r2SCAN on HSE06 geometries predicts that the hydrogen-vacancy pair (H_i–V_P) in GaP (charge +1, spin 1/2, about Cs symmetry, nucleus: Ga with 4 P at 2.36 to 2.38 Å, 3.87 Å from the atom with the most spin, mean of 2 alike) (remark: this charge is never the stable one; the isotropic part lacks core polarization; in a test radical the isotropic part was over 25% off the all-electron value) has a Fermi contact term for ⁶⁹Ga of 73.0 MHz and a ⁶⁹Ga anisotropic hyperfine parameter b (A∥ = a + 2b) of 3.73 MHz.

DFT (r2SCAN) predicts that the 13 O atoms (those within 4 Å of the defect) at interstitial H (charge -1; as H on metal; nearest metals Ga at 1.6 Å, Ga at 1.8 Å, Ga at 2.9 Å, Ga at 3.1 Å and In at 3.2 Å) in amorphous In-Ga oxide (In:Ga = 1:2) (remark: not checked against measurements; a learned potential made the glass; usually not the lowest form at this charge; includes a lasting rearrangement of the glass; without the cell's charged background, about 0.2 eV higher per unit of positive charge) has a mean initial-state O 1s core-level shift (CLS) in binding energy vs. the same atoms without the defect of -0.23 eV.

harmonic transition-state theory on rev-vdW-DF2 predicts that the reaction SiH3N(CH3)2* → N(CH3)2* + SiH3* on Si-terminated CoSi2(111) precovered with 2.7 Me-amd per nm² (1.49 nm² cell, Me-amd: N,N'-dimethylacetamidinate) (remark: this method missed its lab check on clean surfaces' barriers; the layer has a lower arrangement that the search missed; the layer rearranges into a higher form than its reference, and a lower one may exist; only an estimate, as no saddle converged; may be too fast, as any rise to the separated fragments isn't counted) has a log10 of the reactive sticking probability at 300 °C, assuming no blocking by the layer of -13.0.

r2SCAN on HSE06 geometries gives S on O's site next to Sr on Hf's site in monoclinic HfO2 (space group P21/c) (charge +1, spin 1/2, on the O site with 3 Hf at a mean 2.08 Å, about C1 symmetry, nucleus: Hf with 6 O at 2.02 to 2.21 Å and 1 S at 2.49 Å, 2.49 Å from the atom with the most spin) (remark: this charge is never the stable one; the isotropic part lacks core polarization) a Hf-177 isotropic HFCC of -13.5 MHz and a ¹⁷⁷Hf anisotropic hyperfine parameter b (A∥ = a + 2b) of -0.79 MHz.

r2SCAN ΔSCF on r2SCAN+rVV10 geometries predicts that a Cl atom (in Cl3Hf; bonded to Hf; Cl-Hf 2.37 Å) of the adsorbed product of the step HfCl4 → HfCl3* + Cl* on siloxane-bridged α-quartz SiO2(0001), bare (coverage = 0.70/nm2) (remark: not checked against measurements; the product may have lower forms) has a Cl 2p3/2 XPS chemical shift referenced to the Cl atom bonded to Hf in the free HfCl4 molecule of -1.98 eV, an initial-state contribution to the Cl 2p3/2 core-level shift relative to Cl bonded to Hf in gas-phase HfCl4 of -1.25 eV and a final-state term of ΔBE(Cl 2p3/2) vs. gas-phase HfCl4 (reference Cl bonded to Hf) of -0.73 eV.

r2SCAN + harmonic transition-state theory gives near-interface V_O, SiO2 on Si-strained Si0.5Ge0.5(001) (2.0 Å into the amorphous SiO2 from interface 1, total charge 0, reaction: Si-Si + H2 → Si-H + H-Si) (remark: one path at one site in one model; may include a change elsewhere in the stack; only H's modes are counted; no tunnelling; not checked against measurements) a factor by which the forward reaction is faster with hydrogen than with deuterium at 125 °C of 2.3, a factor by which the forward reaction is faster with hydrogen than with deuterium at 400 °C of 2.2, a hydrogen-to-deuterium isotope effect on the backward reaction rate at 125 °C of 2.7 and a hydrogen-to-deuterium isotope effect on the backward reaction rate at 400 °C of 1.9.

PBE0-D3(BJ) gives the gas-phase reaction ZrCpCl3 → ZrCpCl2 + Cl (remark: not checked against measurements) an entropy of reaction, ΔS_rxn (T = 298 K, P = 1 bar) of 136 J/(mol K).

DFT (r2SCAN) predicts that an In atom (bonded to 5 O and 1 H; to 5 O without the defect; 2.36 Å from the defect) at interstitial H (charge -1; as H on metal; nearest metals Zn at 1.7 Å, In at 2.2 Å, In at 2.4 Å, Zn at 3.1 Å and In at 3.1 Å) in In-Zn-O in the amorphous phase (In:Zn at. ratio 5:1) (remark: not checked against measurements; a learned potential made the glass; usually not the lowest form at this charge; includes a lasting rearrangement of the glass; without the cell's charged background, about 0.2 eV higher per unit of positive charge; with the core hole its sign may differ) has an initial-state contribution to the In 1s binding energy shift from the average over In atoms in the defect-free film of -0.14 eV and an In 1s binding energy shift in the initial-state approximation, relative to the same atom without the defect of 0.07 eV.